At the r²SCAN level, RhMn$_3$N antiperovskite shows a crystal density of 7.73 g/cm3, a signed distance to the hull of all other phases (positive above) of -28 meV atom⁻¹, an E$_{coh}$ per atom of 4.50 eV/atom and a Fermi-level density of states of 0.39 per eV per atom.
According to r2SCAN+rVV10, GeRuSe [Pbca, No. 61] has a crystal density of 8.01 g/cm3, an E$_{coh}$ per atom of 4.73 eV/atom and a Fermi-level density of states of 0.701 per eV per atom.
At the r2SCAN+rVV10 level, TaNaTe$_2$ [Cm, No. 8] shows a crystal density of 7.38 g/cm3, a signed distance to the hull of all other phases (positive above) of 60 meV atom⁻¹ and an E$_{coh}$ per atom of 4.23 eV/atom.
At the r2SCAN+rVV10 level, BeK$_2$H$_4$ [P2$_1$/m, No. 11] shows a crystal density of 1.37 g/cm3, a signed distance to the hull of all other phases (positive above) of 30 meV atom⁻¹ and an E$_{coh}$ per atom of 2.52 eV/atom.
According to rev-vdW-DF2, Bi$_4$Sn$_2$TeSe [R3m, No. 160] has a crystal density of 7.99 g/cm3 and a Fermi-level density of states of 0.05 per eV per atom.
According to r2SCAN+rVV10, L12 Al$_3$Li has a crystal density of 2.29 g/cm3, a signed distance to the hull of all other phases (positive above) of 14 meV atom⁻¹, an E$_{coh}$ per atom of 3.29 eV/atom and a Fermi-level density of states of 0.30 per eV per atom.
Measurements on SnAg3 (Pmmn) find a density of 9.83 g/cm³ (aged filings). At the r²SCAN level, orthorhombic SnAg$_3$ shows a crystal density of 9.74 g/cm3, a signed distance to the hull of all other phases (positive above) of 17 meV atom⁻¹, an E$_{coh}$ per atom of 2.94 eV/atom and a Fermi-level density of states of 0.27 per eV per atom.
Experimentally, CsPbCl3 (Pnma) has a density of 4.24 g/cm³ (orthorhombic, 298 K). At the r2SCAN+rVV10 level, γ-cesium lead chloride shows a crystal density of 4.29 g/cm3, a signed distance to the hull of all other phases (positive above) of 10 meV atom⁻¹ and an E$_{coh}$ per atom of 3.39 eV/atom.
According to r²SCAN, Fe$_2$MgGe$_2$ [I4/mmm, No. 139] has a crystal density of 6.05 g/cm3, a signed distance to the hull of all other phases (positive above) of 146 meV atom⁻¹, an E$_{coh}$ per atom of 3.76 eV/atom and a Fermi-level density of states of 0.42 per eV per atom.
In the lab, SnSe (Pnma) shows a density of 6.179 g/cm³ (273 K) and a cohesive energy of 619 kJ/mol (heats of formation). According to r2SCAN+rVV10, rock-salt SnSe [Fm-3m] has a crystal density of 6.12 g/cm3, a signed distance to the hull of all other phases (positive above) of 41 meV atom⁻¹, an E$_{coh}$ per atom of 3.52 eV/atom and a Fermi-level density of states of 0.01 per eV per atom.
According to GGA-PBE, 1T-vanadium disulfide [P$\bar{3}$m1, No. 164] has a crystal density of 3.20 g/cm3, a signed distance to the hull of all other phases (positive above) of 15 meV atom⁻¹, an E$_{coh}$ per atom of 4.71 eV/atom and a Fermi-level density of states of 0.49 per eV per atom.
Measurements on AlAsO4 (P3121) find a density of 3.25 g/cm³. At the r²SCAN level, aluminum arsenate (AlAsO$_4$) [Cmcm, No. 63] shows a crystal density of 4.39 g/cm3, a signed distance to the hull of all other phases (positive above) of 34 meV atom⁻¹ and an E$_{coh}$ per atom of 5.11 eV/atom.
At the r²SCAN level, Sr$_3$LiSbO$_6$ [R$\bar{3}$c, No. 167] shows a crystal density of 5.23 g/cm3, a signed distance to the hull of all other phases (positive above) of -52 meV atom⁻¹ and an E$_{coh}$ per atom of 5.03 eV/atom.
According to r²SCAN, Ag$_3$Te$_2$ [P4/nmm, No. 129] has a crystal density of 7.89 g/cm3, an E$_{coh}$ per atom of 2.67 eV/atom and a Fermi-level density of states of 0.46 per eV per atom.
According to r²SCAN, beta-MgPd3 [Pm-3m] has a crystal density of 9.39 g/cm3, a signed distance to the hull of all other phases (positive above) of 8 meV atom⁻¹, an E$_{coh}$ per atom of 3.96 eV/atom and a Fermi-level density of states of 0.90 per eV per atom.
At the GGA-PBE level, CsLa2Au3Ge3 [P-6m2] shows a crystal density of 8.17 g/cm3, a signed distance to the hull of all other phases (positive above) of 53 meV atom⁻¹, an E$_{coh}$ per atom of 3.92 eV/atom and a Fermi-level density of states of 0.78 per eV per atom.
According to r2SCAN+rVV10, PtBa$_3$O [Pnma, No. 62] has a crystal density of 7.20 g/cm3, a signed distance to the hull of all other phases (positive above) of 36 meV atom⁻¹, an E$_{coh}$ per atom of 4.63 eV/atom and a Fermi-level density of states of 0.48 per eV per atom.
According to GGA-PBE, CsTa3Se6 [P-31m] has a crystal density of 6.36 g/cm3, a signed distance to the hull of all other phases (positive above) of 83 meV atom⁻¹, an E$_{coh}$ per atom of 4.99 eV/atom and a Fermi-level density of states of 0.60 per eV per atom.
According to r²SCAN, SnPt$_4$RhP [P4/mmm, No. 123] has a crystal density of 15.74 g/cm3, an E$_{coh}$ per atom of 5.43 eV/atom and a Fermi-level density of states of 0.134 per eV per atom.
According to r2SCAN+rVV10, CsTh2N3 [P-3m1] has a crystal density of 8.65 g/cm3, a signed distance to the hull of all other phases (positive above) of 29 meV atom⁻¹ and an E$_{coh}$ per atom of 6.12 eV/atom.
According to rev-vdW-DF2, BePb$_7$I$_{16}$ [Cm, No. 8] (non-spin-polarized) has a crystal density of 5.77 g/cm3.
At the r²SCAN level, Al$_2$SrGeO$_6$ [P2$_1$, No. 4] shows a crystal density of 2.83 g/cm3, a signed distance to the hull of all other phases (positive above) of 70 meV atom⁻¹ and an E$_{coh}$ per atom of 5.83 eV/atom.
At the r²SCAN level, ZnMg$_3$Na$_4$H$_{12}$ [P$\bar{1}$, No. 2] shows a crystal density of 1.91 g/cm3 and an E$_{coh}$ per atom of 2.19 eV/atom.
According to r2SCAN+rVV10, cesium magnesium iodide (CsMgI$_3$) [P6$_3$/mmc, No. 194] has a crystal density of 4.46 g/cm3, a signed distance to the hull of all other phases (positive above) of -17 meV atom⁻¹ and an E$_{coh}$ per atom of 2.87 eV/atom.
At the r²SCAN level, Pt$_2$O$_3$F$_2$ [I4$_1$, No. 80] (non-spin-polarized) shows a crystal density of 7.64 g/cm3 and an E$_{coh}$ per atom of 3.94 eV/atom.
According to r2SCAN+rVV10, ZnMgSr$_2$F$_8$ [Cm, No. 8] has a crystal density of 4.35 g/cm3, a signed distance to the hull of all other phases (positive above) of 16 meV atom⁻¹ and an E$_{coh}$ per atom of 4.96 eV/atom.
According to r²SCAN, FeLaSi [P4/nmm, No. 129] has a crystal density of 5.97 g/cm3, a signed distance to the hull of all other phases (positive above) of 62 meV atom⁻¹, an E$_{coh}$ per atom of 4.90 eV/atom and a Fermi-level density of states of 0.74 per eV per atom.
At the r²SCAN level, TcLaSi [Pnma, No. 62] shows a crystal density of 7.45 g/cm3, a signed distance to the hull of all other phases (positive above) of 114 meV atom⁻¹, an E$_{coh}$ per atom of 5.47 eV/atom and a Fermi-level density of states of 0.74 per eV per atom.
According to r²SCAN, Ni$_4$MgAc [F$\bar{4}$3m, No. 216] has a crystal density of 8.67 g/cm3, a signed distance to the hull of all other phases (positive above) of 69 meV atom⁻¹, an E$_{coh}$ per atom of 4.09 eV/atom and a Fermi-level density of states of 0.67 per eV per atom.
According to GGA-PBE, IrLi [P$\bar{6}$m2, No. 187] has a crystal density of 12.22 g/cm3, an E$_{coh}$ per atom of 4.72 eV/atom and a Fermi-level density of states of 0.58 per eV per atom.
In the lab, PbI2 (P-3m1) shows a density of 6.2 g/cm³ (300 K) and a cohesive energy of 2.02 eV per atom (heats of formation). According to r2SCAN+rVV10, lead iodide (PbI$_2$) [Fm$\bar{3}$m, No. 225] has a crystal density of 6.31 g/cm3, a signed distance to the hull of all other phases (positive above) of 113 meV atom⁻¹ and an E$_{coh}$ per atom of 2.62 eV/atom.
At the r2SCAN+rVV10 level, boron monoselenide (BSe) [R$\bar{3}$m, No. 166] shows a crystal density of 4.59 g/cm3, a signed distance to the hull of all other phases (positive above) of -98 meV atom⁻¹ and an E$_{coh}$ per atom of 4.73 eV/atom.